First-principles data

* As1 In4 P2 Sb1 (P3m1), (11-20) surface, 4.3 Å thick film: PBEsol surface energy σ 0.41 J/m2